formula, method, log10 of the dark current [A/cm²]
"O in 3 µm of silicon, doped to 4e14 cm⁻³", drift-diffusion with capture rates from HSE06-corrected PBE levels and PBE couplings, -18.5